First-principles data

[r²SCAN+rVV10] O2 adsorbed on clean tetragonal W2N(001) (β-Mo2N type), coverage 0.68 per nm², reacted: split into 2 × O (on W), 1 O-O bond opened (remark: this method missed its lab check; the program warned about an electronic state; the surface is metastable, as it has a lower form; other products may be lower): reactive adsorption energy from the gas (negative if exothermic) = -7.75 eV
[RPBE-D3//r²SCAN+rVV10] clean GaAs(110) with adsorbed XeF2, coverage 0.74 per nm², reacted: split into Xe (unbound), F (on Ga) and F (on As), 2 Xe-F bonds opened (remark: the same calculation in r2SCAN+rVV10 missed its lab check): reactive adsorption energy from the gas (negative if exothermic) = -4.63 eV
[HSE06-D3//r²SCAN+rVV10] WCl5 adsorbate on the (010) face of fluorinated β-Ga2O3, 2.9 terminal F/nm² and 8.7 bridging F/nm², coverage 0.73 per nm², reacted: split into WCl4 (on F and Ga) and Cl (on Ga), 1 W-Cl bond opened (remark: not checked against measurements; the surface is metastable, as it has a lower form; other products may be lower): reactive adsorption energy from the gas (negative if exothermic) = -2.54 eV
[rev-vdW-DF2//r²SCAN+rVV10] GaMe3 adsorbed on GaN(0001), with H on three in four of the top Ga atoms, coverage 0.95 per nm², reacted: split into GaC2H6 (on H) and CH3 (on Ga), 1 Ga-C bond opened (remark: not checked against measurements; the slab has an unscreened polarization field; other products may be lower): reactive adsorption energy from the gas (negative if exothermic) = -1.71 eV
[RPBE] HBr adsorbed on bare TiC(100), coverage 0.82 per nm², reacted: split into Br (on Ti) and H (on C), 1 Br-H bond opened (remark: the same calculation in r2SCAN+rVV10 missed its lab check; other products may be lower): reactive adsorption energy from the gas (negative if exothermic) = -1.23 eV
[r²SCAN+rVV10] BCl3 adsorption complex on clean Nb(110), coverage 0.81 per nm², reacted: split into BCl (on Nb) and 2 × Cl (on Nb), 2 B-Cl bonds opened (remark: this method missed its lab check; other products may be lower): reactive adsorption energy from the gas (negative if exothermic) = -5.35 eV
[HSE06-D3//r²SCAN+rVV10] GaMe3 adsorbed on bare Si(111), with adatoms and rest atoms (2×2), coverage 0.65 per nm², reacted: split into GaC2H6 (on Si) and CH3 (on Si), 1 Ga-C bond opened (remark: the same calculation in r2SCAN+rVV10 missed its lab check; other products may be lower): reactive adsorption energy from the gas (negative if exothermic) = -2.76 eV
[r²SCAN+rVV10] XeF2 adsorbed on bare bixbyite Y2O3(111), coverage 0.52 per nm², reacted: split into Xe (on Y) and 2 × F (on Y), 2 Xe-F bonds opened (remark: not checked against measurements; other products may be lower): reactive adsorption energy from the gas (negative if exothermic) = -4.45 eV